Simulation summary

formula  case  theory  remark  transition level above valence band of 4H-SiC (0/-2) [eV]
C_Si defect near the polar-face SiO₂/4H-SiC interface  SiO₂/4H-SiC interface #2 (C-face, (0001̄)), 1.3 Å on the amorphous SiO₂ side, bonded to 4 O  TASK  one site in one model; includes a wider rearrangement of the stack; involves a charge that breaks a bond of the interface's own; the same calculation in HSE06 missed its lab check  1.87